Compound  System  Method  Remark  Result
Ru(0001) (clean surface)  reaction Ti(NMe2)4 → C8H23N4Ti* + H* (by C-H scission; Ti(NMe2)4 = tetrakis(dimethylamido)titanium) at a full inhibitor layer of acetic acid (bound by AcOH → C2H3O2* + ½ H2; 7.6 per nm²), less one molecule per cell,, 1.57 nm² supercell  optB88-vdW//r2SCAN+rVV10  not checked against measurements; a product has no bond to the surface, and might desorb  energy change of reaction from isolated reactants to adsorbed products 0.05 eV
the reaction CH4* → CH3* + H* on Mo(321)  -  optB88-vdW//rev-vdW-DF2  not checked against measurements  ΔE_r (each adsorbed species calculated separately) -0.86 eV